First-principles data

[PBEsol] thortveitite-type In₂Ge₂O₇ (C2/m), substitutional Sr on the In site, 1 in 6: lattice parameter a = 6.784 Å, b-axis lattice constant = 8.961 Å, c lattice constant = 4.912 Å, mean distance between the dopant and its 6 nearest neighbours = 2.507 Å, atomic volume change ΔΩ/Ω0 = 2.247 %
[r²SCAN] CaLa3Bi4 (Pm-3m), Sr substituting for La, 1 in 12: lattice parameter a = 6.641 Å, mean distance between the dopant and its 6 nearest neighbours = 3.377 Å, atomic volume change ΔΩ/Ω0 = 0.615 %
[r²SCAN] Hf₂WSi₂ (hafnium tungsten silicide) (P4/mbm): lattice parameter a = 6.643 Å, c lattice constant = 3.740 Å, D_calc = 12.01 g cm⁻³, mean NN distance = 2.539 Å, average distance d_avg from W to the 4 nearest atoms = 2.614 Å
[r²SCAN] Pt-Zn-Sn compound Pt₉ZnSn₂ (P4/mmm), substitutional Bi on the Sn site, 1 in 8: lattice parameter a = 3.990 Å, c lattice constant = 11.97 Å, mean distance between the dopant and its 12 nearest neighbours = 2.896 Å, atomic volume change ΔΩ/Ω0 = 0.673 %
[HSE06] CaIrO3-type MgSiO₃, substitutional Se on the Si site, 8.33% Se: lattice parameter a = 2.708 Å, b-axis lattice constant = 9.138 Å, c lattice constant = 6.704 Å, mean distance between the dopant and its 6 nearest neighbours = 1.989 Å, atomic volume change ΔΩ/Ω0 = 2.577 %
[r²SCAN] Cr-Fe compound Cr₄Fe₅ (I4/mmm): lattice parameter a = 8.478 Å, c lattice constant = 2.869 Å
[r²SCAN] Sn₃Ge₅Si₄ (Cm): lattice parameter a = 15.29 Å, b-axis lattice constant = 4.097 Å, c lattice constant = 9.803 Å
[PBEsol] InAl₃BP₅ (Cm): lattice parameter a = 6.565 Å, b-axis lattice constant = 3.803 Å, c lattice constant = 15.88 Å, D_calc = 3.057 g cm⁻³, mean NN distance = 2.268 Å, average distance d_avg from Al to the 4 nearest atoms = 2.347 Å